Simulation summary

Formula & Space group & Theory & Formation energy from the elements [eV/atom] \\
\hline
InAlSnO5 & P-1 & r2SCAN+rVV10 & -2.3 \\